At the a collision-limit estimate on r2SCAN-D4//PBE0-D3(BJ) level, the gas-phase reaction LaCl2(NCO) → LaCl2 + NCO (remark: not checked against measurements) shows a log10 of an upper bound on the high-pressure rate constant in s⁻¹ (200 °C) of -37.2, a log10 of an upper bound on the high-pressure rate constant in s⁻¹ (300 °C) of -27.6 and a log10 of an upper bound on the high-pressure rate constant in s⁻¹ (400 °C) of -20.8.
According to a collision-limit estimate on PBE0-D3(BJ), the gas-phase reaction MnCp2 → MnCp + Cp (remark: not checked against measurements; a ground state's spin is unsure) has a log10 of an upper bound on the high-pressure rate constant in s⁻¹ (200 °C) of -13.0, a log10 of an upper bound on the high-pressure rate constant in s⁻¹ (300 °C) of -7.5 and a log10 of an upper bound on the high-pressure rate constant in s⁻¹ (400 °C) of -3.7.
At the a collision-limit estimate on ωB97M-V//PBE0-D3(BJ) level, the gas-phase reaction Hf(MeCp)(OEt)3 → Hf(MeCp)(OEt)2 + OEt (remark: not checked against measurements) shows a log10 of an upper bound on the high-pressure rate constant in s⁻¹ (200 °C) of -31.1, a log10 of an upper bound on the high-pressure rate constant in s⁻¹ (300 °C) of -22.1 and a log10 of an upper bound on the high-pressure rate constant in s⁻¹ (400 °C) of -15.8.
At the a collision-limit estimate on r2SCAN-D4//PBE0-D3(BJ) level, the gas-phase reaction SiH3(OEt) → SiH2(OEt) + H (remark: not checked against measurements) shows a log10 of an upper bound on the high-pressure rate constant in s⁻¹ (200 °C) of -23.4, a log10 of an upper bound on the high-pressure rate constant in s⁻¹ (300 °C) of -16.3 and a log10 of an upper bound on the high-pressure rate constant in s⁻¹ (400 °C) of -11.4.